compound & space group & case & theory & substitution energy [eV] \\
\hline
Sn$_{3}$La$_{5}$O & P6$_{3}$/mcm & P$_\text{O}$ center, 1 in 4 & MACE-MPA-0 (machine-learned potential) & 2.6 \\